Relaxed structures from a DFT study of an ordered monolayer of the sulfonic acid C12H26O3S (R-SO3H → RSO3* + ½ H2, R = dodecyl) on bare Al(111)

They can include metastable forms, forms that only their symmetry keeps from distorting, and reference structures, such as a clean host or a free molecule. Many lattices were held, and may come from another functional. Learned potentials proposed many of the starting structures, and made any amorphous part.

A slab (12 Al, 12 C, 25 H, 3 O and 1 S atoms), relaxed in rev-vdW-DF2 with the first 6 atoms held:
53
Lattice="-4.2304 -2.4424 0 0 -4.8848 0 0 0 42" pbc="T T F"
Al -2.82 -3.257 1
Al 0 -3.257 1
Al -1.41 -0.814 1
Al -1.41 -4.071 3.303
Al -2.82 -1.628 3.303
Al 0 -1.628 3.303
Al -2.814 -4.921 5.704
Al -0.029 -4.865 5.738
Al -1.373 -2.43 5.704
Al -2.811 -3.263 7.925
Al -1.403 -0.841 8.223
Al -4.203 -5.695 8.262
O -1.318 -5.563 10.176
O -0.079 -3.445 10.243
S -1.153 -4.259 10.9
O -2.398 -3.536 11.076
H -3.801 -2.753 12.333
C -0.539 -4.707 12.511
H -1.736 -1.608 12.585
H -0.383 -3.749 13.036
C -1.529 -5.62 13.228
H -2.491 -5.091 13.36
H -0.02 -1.694 14.453
C -0.999 -1.195 14.587
H -2.148 -3.025 14.653
H -0.802 -5.202 15.233
C -1.959 -2.146 15.299
H -2.941 -6.532 15.421
H -0.473 -3.107 16.547
H -2.598 -4.453 16.723
C -1.458 -2.614 16.665
H -1.277 -1.735 17.312
C -2.419 -3.57 17.368
H -3.405 -3.078 17.48
H -0.942 -4.528 18.627
C -1.926 -4.031 18.738
H -3.071 -5.866 18.817
H -1.742 -3.147 19.378
C -2.891 -4.976 19.45
H -3.875 -4.479 19.557
H -1.416 -1.038 20.719
C -2.396 -5.419 20.827
H -3.55 -2.363 20.944
H -2.206 -4.525 21.45
C -3.361 -6.347 21.56
H -0.112 -3.402 21.664
H -1.888 -2.402 22.83
C -2.86 -1.885 22.941
H -4.049 -3.705 23.114
H -2.654 -5.867 23.544
C -3.837 -2.788 23.689
H -0.568 -4.718 23.858
H -3.441 -3.09 24.671

A slab (12 Al, 12 C, 25 H, 3 O and 1 S atoms), relaxed in rev-vdW-DF2 with the first 6 atoms held:
53
Lattice="-4.2304 -2.4424 0 0 -4.8848 0 0 0 42" pbc="T T F"
Al -2.82 -3.257 1
Al 0 -3.257 1
Al -1.41 -0.814 1
Al -1.41 -4.071 3.303
Al -2.82 -1.628 3.303
Al 0 -1.628 3.303
Al -2.787 -4.87 5.695
Al -4.224 -2.478 5.698
Al -1.442 -2.425 5.744
Al -4.199 -5.713 7.919
Al -1.385 -0.8 8.22
Al -2.816 -3.278 8.255
O -2.715 -3.082 10.237
O -1.468 -0.969 10.174
S -1.644 -2.27 10.901
O -0.403 -2.997 11.091
H -3.232 -6.215 12.33
C -2.265 -1.821 12.508
H -1.074 -4.916 12.593
H -2.423 -2.779 13.033
C -1.273 -0.912 13.229
H -0.309 -1.439 13.348
H -2.771 -4.849 14.477
C -1.792 -5.353 14.598
H -0.635 -3.528 14.68
H -1.987 -1.354 15.233
C -0.826 -4.415 15.317
H -4.076 -2.475 15.43
H -2.31 -3.468 16.575
C -1.325 -3.962 16.688
H -0.184 -2.126 16.772
H -1.508 -4.85 17.323
C -0.366 -3.016 17.406
H -3.611 -5.952 17.518
H -1.855 -2.077 18.665
C -0.869 -2.571 18.778
H -3.96 -3.175 18.88
H -1.053 -3.462 19.408
C -4.145 -4.069 19.506
H -3.161 -4.564 19.622
H -1.412 -5.581 20.76
C -0.429 -1.192 20.878
H -3.517 -6.685 21.012
H -0.62 -2.09 21.497
C -3.709 -2.702 21.625
H -2.726 -3.199 21.743
H -0.975 -4.213 22.873
C -0.002 -4.723 22.999
H -3.055 -5.339 23.187
H -0.211 -0.741 23.6
C -3.27 -6.257 23.759
H -2.309 -1.879 23.941
H -3.68 -5.956 24.736

A slab (12 Al, 12 C, 25 H, 3 O and 1 S atoms), relaxed in rev-vdW-DF2 with the first 6 atoms held:
53
Lattice="-4.2304 -2.4424 0 0 -4.8848 0 0 0 42" pbc="T T F"
Al -2.82 -3.257 1
Al 0 -3.257 1
Al -1.41 -0.814 1
Al -1.41 -4.071 3.303
Al -2.82 -1.628 3.303
Al 0 -1.628 3.303
Al -2.824 -4.924 5.712
Al -0.035 -4.876 5.715
Al -1.378 -2.426 5.743
Al -2.833 -3.269 7.938
Al -4.221 -5.72 8.233
Al -1.419 -5.688 8.285
O -0.083 -3.121 10.184
O -1.297 -0.99 10.265
S -1.128 -2.331 10.917
O -2.376 -3.048 11.092
H -3.751 -3.887 12.359
C -0.432 -2.036 12.529
H -3.716 -6.409 12.584
H -1.183 -1.424 13.058
C -0.144 -3.36 13.231
H -1.084 -3.93 13.347
H -2.795 -5.002 14.481
C -3.722 -5.596 14.599
H -2.732 -2.632 14.644
H -0.155 -2.549 15.247
C -3.392 -2.028 15.296
H -0.09 -0.179 15.413
H -1.812 -1.241 16.547
H -1.719 -3.756 16.703
C -2.733 -1.846 16.661
H -3.399 -6.136 17.315
C -2.388 -3.161 17.354
H -3.309 -3.766 17.468
H -0.812 -2.37 18.609
C -1.734 -2.974 18.722
H -0.719 -4.884 18.781
C -1.394 -4.286 19.423
H -2.404 -2.376 19.369
H -2.316 -4.89 19.534
H -4.057 -5.931 20.683
C -0.751 -4.088 20.795
H -3.97 -3.559 20.887
H -1.425 -3.482 21.43
C -0.421 -0.509 21.514
H -1.345 -1.111 21.62
H -3.091 -2.157 22.781
C -4.024 -2.74 22.893
H -3.041 -4.681 23.049
H -0.468 -4.556 23.505
C -3.729 -4.044 23.629
H -0.422 -2.181 23.794
H -3.268 -3.86 24.613

A slab (28 Al, 24 C, 50 H, 6 O and 2 S atoms), relaxed in rev-vdW-DF2 with the first 14 atoms held:
110
Lattice="-9.8709 -2.4424 0 0 -4.8848 0 0 0 42" pbc="T T F"
Al -7.051 -5.699 1
Al -4.23 -5.699 1
Al -8.461 -3.257 1
Al -5.641 -3.257 1
Al -2.82 -3.257 1
Al 0 -3.257 1
Al -1.41 -0.814 1
Al -8.461 -6.513 3.303
Al -7.051 -4.071 3.303
Al -4.23 -4.071 3.303
Al -1.41 -4.071 3.303
Al -5.641 -1.628 3.303
Al -2.82 -1.628 3.303
Al 0 -1.628 3.303
Al -9.844 -7.302 5.618
Al -8.472 -4.876 5.597
Al -5.619 -4.869 5.637
Al -2.856 -4.911 5.584
Al -7.053 -2.47 5.618
Al -1.406 -2.463 5.571
Al -4.283 -2.427 5.622
Al -2.852 -3.273 7.847
Al -1.422 -0.864 7.83
Al -6.993 -5.712 7.877
Al -8.439 -3.31 8.041
Al -0.052 -3.273 8.075
Al -4.183 -5.723 8.309
Al -5.622 -3.262 8.3
O -8.562 -3.15 9.993
O -0.021 -3.523 10.055
O -4.158 -5.492 10.302
O -5.451 -3.409 10.322
S -8.742 -6.71 10.673
O -7.53 -5.926 10.765
S -4.265 -4.121 10.91
O -3.026 -3.366 10.861
H -0.463 -1.612 11.706
H -1.497 -5.118 12.105
C -9.251 -7.158 12.309
C -0.579 -0.766 12.407
H -5.75 -6.172 12.466
H -6.721 -4.737 12.749
C -4.595 -4.367 12.659
H -8.344 -2.748 12.721
H -9.412 -6.206 12.843
C -5.782 -5.234 13.047
H -3.646 -4.801 13.019
H -4.664 -3.34 13.061
H -1.747 -3.097 13.467
C -0.654 -1.264 13.852
H -2.763 -1.756 13.983
H -9.56 -4.194 14.107
C -1.784 -2.24 14.165
H -6.905 -2.484 14.352
H -0.727 -0.398 14.539
C -5.78 -5.537 14.551
H -7.895 -5.961 14.757
H -4.818 -6.013 14.827
C -6.928 -6.454 14.977
H -5.823 -4.594 15.131
H -2.823 -4.553 15.374
C -1.702 -2.717 15.615
H -0.721 -3.21 15.777
H -3.799 -3.174 15.89
C -2.817 -3.667 16.038
H -8.033 -3.8 16.165
H -1.7 -1.836 16.289
C -6.893 -1.98 16.45
H -5.927 -2.476 16.668
H -9.008 -2.413 16.659
C -8.038 -2.919 16.838
H -6.919 -5.964 17.092
H -3.832 -1.062 17.27
C -2.689 -4.122 17.491
H -1.709 -4.622 17.63
H -4.785 -4.559 17.802
C -3.807 -5.062 17.936
H -9.128 -5.204 18.001
H -2.667 -3.234 18.153
C -7.972 -3.393 18.29
H -7.003 -3.903 18.463
H -0.211 -1.377 18.538
C -9.111 -4.334 18.686
H -7.97 -2.515 18.965
H -4.831 -2.451 19.175
C -3.668 -5.521 19.387
H -2.693 -1.147 19.515
H -5.766 -5.939 19.714
C -4.792 -1.567 19.842
H -0.304 -4.191 19.873
C -9.011 -4.824 20.131
H -3.631 -4.636 20.05
H -8.041 -5.342 20.273
H -1.246 -2.8 20.414
C -0.275 -3.316 20.551
H -8.984 -3.952 20.813
H -5.845 -3.848 21.084
C -4.651 -2.032 21.291
H -3.68 -2.547 21.412
C -5.787 -2.956 21.73
H -6.76 -2.441 21.664
H -1.358 -0.72 21.764
C -0.157 -3.797 21.998
H -4.61 -1.149 21.956
H -9.06 -6.76 22.127
C -1.299 -4.721 22.42
H -2.271 -4.203 22.361
H -0.119 -2.919 22.67
H -5.659 -3.298 22.768
H -1.173 -5.077 23.454

A slab (28 Al, 24 C, 50 H, 6 O and 2 S atoms), relaxed in rev-vdW-DF2 with the first 14 atoms held:
110
Lattice="-9.8709 -2.4424 0 0 -4.8848 0 0 0 42" pbc="T T F"
Al -7.051 -5.699 1
Al -4.23 -5.699 1
Al -8.461 -3.257 1
Al -5.641 -3.257 1
Al -2.82 -3.257 1
Al 0 -3.257 1
Al -1.41 -0.814 1
Al -8.461 -6.513 3.303
Al -7.051 -4.071 3.303
Al -4.23 -4.071 3.303
Al -1.41 -4.071 3.303
Al -5.641 -1.628 3.303
Al -2.82 -1.628 3.303
Al 0 -1.628 3.303
Al -8.469 -4.913 5.605
Al -2.838 -4.865 5.586
Al -0.002 -4.869 5.576
Al -4.224 -2.473 5.622
Al -1.415 -2.477 5.622
Al -7.018 -2.426 5.609
Al -5.684 -4.861 5.65
Al -8.463 -3.247 7.847
Al -1.417 -0.809 7.827
Al -4.237 -5.71 7.883
Al -7.075 -5.718 8.142
Al -2.831 -3.284 8.195
Al -0.001 -3.282 8.158
Al -5.605 -3.243 8.175
O -7.001 -5.518 10.118
O -0.194 -3.324 10.111
O -5.721 -3.425 10.17
O -2.652 -3.237 10.154
S -6.87 -4.18 10.785
O -8.102 -3.424 10.857
S -1.388 -2.806 10.858
O -1.341 -1.382 11.11
H -5.255 -1.457 12.024
H -1.918 -4.624 12.207
H -9.268 -6.84 12.295
H -4.254 -4.915 12.349
C -1.423 -3.668 12.419
C -6.388 -4.547 12.454
C -5.173 -5.441 12.66
H -7.296 -5.017 12.87
H -6.265 -3.56 12.933
C -0.049 -3.912 13.04
H -2.066 -3.041 13.056
H -9.456 -5.393 13.329
H -4.019 -2.772 13.936
H -0.721 -0.864 13.927
C -5.134 -5.818 14.145
C -0.221 -4.819 14.262
H -8.099 -3.213 14.256
H -6.098 -6.298 14.408
H -3.026 -1.375 14.395
C -4.004 -1.864 14.569
H -5.087 -4.895 14.756
H -0.908 -4.344 14.989
C -8.796 -2.751 14.979
H -8.294 -6.722 15.355
H -9.58 -4.608 15.754
H -2.991 -4.095 15.89
C -4.135 -2.265 16.039
C -9.05 -3.714 16.14
H -7.1 -4.661 16.182
H -5.118 -2.754 16.19
H -2.05 -2.698 16.437
C -3.034 -3.197 16.538
H -4.153 -1.352 16.666
C -7.796 -4.165 16.887
H -9.746 -3.238 16.858
H -7.257 -3.28 17.278
H -8.666 -5.994 17.647
H -2.074 -0.568 17.846
C -8.118 -5.116 18.042
C -3.238 -3.635 17.988
H -6.192 -6.107 18.133
H -4.221 -4.138 18.08
H -1.163 -4.057 18.439
C -2.145 -4.567 18.507
H -3.296 -2.738 18.637
H -8.818 -4.614 18.738
C -6.894 -5.596 18.822
H -6.346 -4.72 19.221
H -7.799 -2.529 19.569
H -1.195 -1.949 19.818
C -2.381 -5.026 19.945
C -7.258 -6.535 19.973
H -3.36 -5.542 20.005
H -5.34 -2.645 20.123
H -0.311 -0.545 20.432
C -1.289 -1.065 20.481
H -7.974 -6.023 20.645
H -2.466 -4.139 20.602
C -6.057 -2.126 20.789
H -5.517 -6.133 21.194
H -6.976 -3.935 21.533
H -0.324 -3.343 21.812
C -6.442 -3.056 21.941
C -1.543 -1.535 21.914
H -2.514 -2.062 21.954
H -4.507 -4.048 22.137
C -0.437 -2.447 22.447
H -9.337 -4.366 22.458
H -7.167 -2.537 22.597
H -1.648 -0.653 22.572
C -5.242 -3.518 22.767
H -4.725 -2.66 23.227
H -0.647 -2.787 23.473
H -5.543 -4.201 23.577

A slab (28 Al, 24 C, 50 H, 6 O and 2 S atoms), relaxed in rev-vdW-DF2 with the first 14 atoms held:
110
Lattice="-9.8709 -2.4424 0 0 -4.8848 0 0 0 42" pbc="T T F"
Al -7.051 -5.699 1
Al -4.23 -5.699 1
Al -8.461 -3.257 1
Al -5.641 -3.257 1
Al -2.82 -3.257 1
Al 0 -3.257 1
Al -1.41 -0.814 1
Al -8.461 -6.513 3.303
Al -7.051 -4.071 3.303
Al -4.23 -4.071 3.303
Al -1.41 -4.071 3.303
Al -5.641 -1.628 3.303
Al -2.82 -1.628 3.303
Al 0 -1.628 3.303
Al -8.468 -4.911 5.607
Al -2.834 -4.868 5.589
Al -0.001 -4.867 5.583
Al -4.223 -2.479 5.627
Al -1.415 -2.478 5.623
Al -7.013 -2.418 5.613
Al -5.684 -4.859 5.65
Al -8.461 -3.238 7.841
Al -1.418 -0.806 7.835
Al -4.23 -5.71 7.877
Al -9.867 -5.72 8.15
Al -7.075 -5.697 8.177
Al -2.823 -3.276 8.245
Al -5.619 -3.241 8.159
O -7.058 -5.463 10.119
O -5.737 -3.383 10.102
O -0.143 -3.353 10.094
O -2.599 -3.222 10.209
S -1.302 -2.817 10.885
S -6.395 -4.422 10.974
H -4.674 -6.012 11.074
O -1.223 -1.39 11.117
C -5.042 -5.258 11.794
H -4.26 -4.491 11.918
O -7.28 -3.844 11.955
H -9.238 -7.063 12.225
H -1.901 -4.587 12.268
C -1.303 -3.683 12.449
C -9.799 -6.509 12.994
H -6.342 -1.655 12.963
C -5.474 -5.876 13.12
H -1.845 -3.004 13.126
H -4.091 -2.64 13.069
H -9.213 -5.608 13.249
C -4.322 -1.785 13.733
H -5.796 -5.074 13.808
H -3.406 -1.159 13.752
H -0.749 -0.946 13.914
H -8.108 -3.53 14.132
C -0.143 -0.072 14.226
C -8.733 -3.022 14.887
H -0.751 -4.418 14.978
H -3.347 -4.044 15.019
H -5.552 -2.87 15.148
C -4.606 -2.295 15.145
H -8.139 -2.164 15.258
H -2.517 -2.601 15.617
H -9.638 -4.826 15.664
C -3.471 -3.164 15.681
H -4.768 -1.431 15.82
H -7.15 -5.052 15.989
C -9.031 -3.979 16.044
C -7.784 -4.531 16.734
H -9.665 -3.469 16.795
H -2.468 -5.433 16.908
H -7.174 -3.689 17.117
C -3.666 -3.646 17.117
H -4.631 -4.183 17.201
H -8.703 -6.336 17.501
H -1.567 -4.024 17.48
C -2.533 -4.558 17.585
H -3.742 -2.772 17.793
C -8.107 -5.485 17.885
H -6.21 -1.649 17.875
C -6.866 -6.017 18.604
H -8.757 -4.967 18.616
H -1.501 -1.956 18.774
H -6.275 -5.163 18.989
C -2.68 -5.046 19.025
H -3.647 -5.574 19.139
H -0.576 -0.555 19.326
H -7.76 -2.948 19.375
C -1.541 -1.084 19.456
H -2.727 -4.173 19.706
H -5.274 -3.098 19.779
C -7.187 -2.082 19.76
H -7.857 -6.456 20.478
C -5.942 -2.579 20.495
H -0.479 -3.368 20.633
H -5.368 -1.709 20.87
C -1.654 -1.575 20.899
H -2.616 -2.109 21.033
H -9.415 -4.404 21.153
H -6.805 -4.396 21.29
C -0.502 -2.493 21.31
H -1.69 -0.705 21.583
H -4.299 -4.492 21.723
C -6.251 -3.515 21.665
C -4.993 -3.972 22.405
H -6.934 -3.004 22.369
H -4.453 -3.111 22.833
C -0.595 -2.964 22.76
H -1.539 -3.504 22.943
H -9.637 -6.083 23.023
H -5.232 -4.662 23.23
H -0.563 -2.109 23.455

A slab (16 Al, 12 C, 25 H, 3 O and 1 S atoms), relaxed in rev-vdW-DF2 with the first 8 atoms held:
57
Lattice="2.8203 4.8848 0 -2.8203 4.8848 0 0 0 42" pbc="T T F"
Al 0 1.628 1
Al -1.41 4.071 1
Al 1.41 4.071 1
Al 0 6.513 1
Al 0 3.257 3.303
Al -1.41 5.699 3.303
Al 1.41 5.699 3.303
Al 0 8.141 3.303
Al 1.381 2.456 5.7
Al 0.008 4.877 5.654
Al 2.799 4.891 5.675
Al 1.411 7.314 5.657
Al -1.413 4.05 7.934
Al 0.023 6.486 7.944
Al -0.004 1.592 8.294
Al 1.411 4.069 8.347
O 0.154 1.709 10.223
O 1.281 3.903 10.286
S 0.488 2.9 11.086
O -0.671 3.466 11.734
H -0.308 6.812 11.742
C -1.192 7.161 12.304
H -2.124 5.232 12.476
H -0.9 8.043 12.901
C -1.825 6.054 13.146
H 0.084 1.551 13.64
H 0.122 5.292 13.698
H -1.547 3.494 14.126
C -0.84 5.525 14.193
C -1.354 4.266 14.893
H -0.627 6.314 14.94
H -2.327 4.481 15.378
H 0.608 3.545 15.453
H 1.824 6.527 15.789
C -0.379 3.713 15.933
C -0.852 2.408 16.576
H -0.205 4.471 16.721
H 0.968 7.45 17.029
H -1.711 6.612 17.19
H 2.364 4.667 17.481
C 0.105 1.869 17.64
C 2.465 5.438 18.269
H 0.235 2.631 18.433
H 1.449 5.57 18.692
H -1.214 4.819 18.94
H 0.066 7.717 19.18
C -2.234 4.928 19.361
C 0.152 8.481 19.977
H -2.152 5.691 20.159
H 1.956 3.704 20.406
H -0.699 2.991 20.632
H 0.6 5.857 20.889
C -1.715 3.09 21.061
C 0.671 6.638 21.664
H -1.634 3.851 21.859
H -0.322 6.721 22.138
H 1.38 6.287 22.43

A slab (16 Al, 12 C, 25 H, 3 O and 1 S atoms), relaxed in rev-vdW-DF2 with the first 8 atoms held:
57
Lattice="-5.6405 0 0 0 -4.8848 0 0 0 42" pbc="T T F"
Al -2.82 -3.257 1
Al 0 -3.257 1
Al -4.23 -0.814 1
Al -1.41 -0.814 1
Al -4.23 -4.071 3.303
Al -1.41 -4.071 3.303
Al -2.82 -1.628 3.303
Al 0 -1.628 3.303
Al -4.247 -2.454 5.631
Al -2.81 -0.013 5.639
Al -0.036 -4.855 5.663
Al -1.38 -2.41 5.697
Al -2.832 -3.292 7.897
Al -4.255 -0.829 7.898
Al -5.617 -3.279 8.205
Al -1.444 -0.812 8.191
O -1.396 -1.012 10.147
O -0.048 -3.068 10.176
S -1.14 -2.302 10.878
O -2.335 -3.078 11.128
H -5.084 -0.039 11.729
H -4.015 -1.415 12.054
C -0.47 -1.808 12.449
C -4.904 -0.876 12.427
H -1.334 -1.328 12.938
H -0.267 -2.754 12.98
H -3.626 -3.422 13.302
H -2.572 -4.757 13.718
C -4.683 -0.35 13.851
C -3.517 -4.262 14.012
H -5.613 -4.734 14.19
H -4.547 -1.203 14.545
H -2.324 -1.921 14.96
C -3.399 -3.737 15.444
H -1.282 -3.28 15.395
H -4.344 -3.229 15.724
C -2.231 -2.773 15.66
H -3.305 -4.589 16.146
H -1.031 -0.444 16.602
C -2.136 -2.243 17.09
H -0.015 -1.812 17.062
H -3.081 -1.725 17.349
C -0.96 -1.291 17.312
H -2.06 -3.093 17.795
H -5.392 -3.848 18.259
C -0.876 -0.751 18.74
H -4.391 -0.34 18.725
C -5.333 -4.696 18.97
H -1.818 -0.222 18.985
H -0.816 -1.598 19.45
H -4.07 -2.384 19.908
C -5.248 -4.156 20.398
H -3.103 -3.77 20.454
H -0.544 -3.618 20.639
C -4.051 -3.231 20.614
H -5.195 -0.119 21.106
H -4.031 -2.818 21.634

A slab (16 Al, 12 C, 25 H, 3 O and 1 S atoms), relaxed in rev-vdW-DF2 with the first 8 atoms held:
57
Lattice="2.8203 4.8848 0 -2.8203 4.8848 0 0 0 42" pbc="T T F"
Al 0 1.628 1
Al -1.41 4.071 1
Al 1.41 4.071 1
Al 0 6.513 1
Al 0 3.257 3.303
Al -1.41 5.699 3.303
Al 1.41 5.699 3.303
Al 0 8.141 3.303
Al 0.003 4.896 5.643
Al 2.815 4.891 5.651
Al -1.406 7.295 5.698
Al 1.408 7.308 5.68
Al -1.419 4.112 7.938
Al 1.406 4.131 7.942
Al -0.028 1.663 8.265
Al 0.012 6.53 8.387
O 0.125 1.731 10.201
O -0.243 6.533 10.364
S -1.499 7.07 10.998
O 1.36 3.613 11.239
H -1.868 4.241 11.793
C -1.731 6.265 12.567
H -0.363 4.592 12.668
C -1.451 4.771 12.667
H 0.027 1.595 12.767
H -1.127 6.847 13.279
H 0.97 7.034 13.556
H 2.426 4.297 13.81
C -2.117 4.264 13.954
C 1.117 7.746 14.392
H -0.618 2.85 14.615
H -1.899 4.966 14.784
H 0.572 5.145 15.24
H -0.745 7.307 15.41
C 0.343 7.266 15.621
C 0.713 5.855 16.079
H 1.793 5.819 16.325
H 0.506 7.978 16.454
H 0.163 3.262 16.954
H -1.179 5.407 17.028
C -0.101 5.388 17.286
C 0.274 3.991 17.782
H 1.348 3.974 18.054
H 0.021 6.114 18.112
H -0.274 1.408 18.67
H -1.634 3.542 18.698
C -0.561 3.533 18.978
C -0.185 2.144 19.493
H 0.883 2.138 19.788
H -0.46 4.268 19.799
H 2.077 4.424 20.384
H 0.717 6.574 20.382
C 1.784 6.567 20.678
C 2.17 5.178 21.184
H -0.945 2.418 21.499
H -2.424 5.16 21.53
H 1.534 4.857 22.023
